Calculated properties

| compound | functional | remark | result |
|---|---|---|---|
| a-Ti$_{0.7}$Nb$_{0.3}$O$_{2.15}$/GaN heterojunction | r²SCAN with hybrid band edges | a learned potential made the glass | ΔE$_{v}$ (hole barrier) 1.139 eV |
| Mo(110) on top of Sr$_{3}$SnO(110) | r²SCAN+rVV10 | - | ideal work of separation 1.33 J m⁻²; d$_{min}$ (film–substrate) 2.83 Å; contact potential 2.89 eV |
| Ti$_{2}$AlN(10-10) on top of Nb$_{2}$AlC(10-10) | r²SCAN+rVV10 | - | ideal work of separation 4.49 J m⁻²; d$_{min}$ (film–substrate) 2.11 Å; contact potential -0.16 eV |
| Fm-3m TbAs(100) on Fm-3m PbSe(100) | r²SCAN+rVV10 | this method failed a lab check: work of separation | ideal work of separation 0.57 J m⁻² |
| Mo(110) bonded to Mo$_{2}$N(100) | r²SCAN+rVV10 | - | ideal work of separation 4.50 J m⁻²; work of adhesion (limited to the metal's work of cohesion) 4.50 J m⁻²; wetting angle θ 70 °; interfacial separation 2.22 Å |
| BaAg$_{2}$(011) deposited on SiO$_{2}$(100) (I-42d) | r²SCAN+rVV10 with HSE06 band edges | this method failed a lab check: a barrier's change between two metals on one substrate | Schottky barrier to the conduction band 2.06 eV; Schottky barrier to the valence band 5.77 eV |
| SiO$_{2}$(amorphous)/HfO$_{2}$(largely crystalline) with a layer of 50% Ba–50% Ga mixed oxide | r²SCAN with HSE06's opening | a learned potential made the glass | calculated VBM-to-CBM gap of the slab 4.726 eV |
| NbAu$_{2}$ on a BAs(110) substrate | r2SCAN meta-GGA | - | interfacial energy 1.42 J m⁻² |
| P4/mmm PdHg(110) on P-4m2 AlGaAs2(100) [zincblende (110)] | r²SCAN+rVV10 | this method failed a lab check: work of separation | ideal work of separation 1.24 J m⁻² |
| zinc-blende BN(110) on top of RuO$_{2}$(100) | r²SCAN+rVV10 | this method missed its lab check | out-of-plane electronic dielectric constant of the film 4.50 |
| SiO$_{2}$(amorphous)/HfO$_{2}$(largely crystalline) with a layer of 50% Mo–50% Y mixed oxide | r²SCAN with HSE06's opening | a learned potential made the glass | calculated VBM-to-CBM gap of the slab 3.356 eV |
| crystalline Ru/a-HfSiO$_{4}$ stack | r2SCAN meta-GGA | a learned potential made the glass | electrode work function (WF) after interface cleavage 4.978 eV; unrelaxed work of separation 0.949 J m⁻² |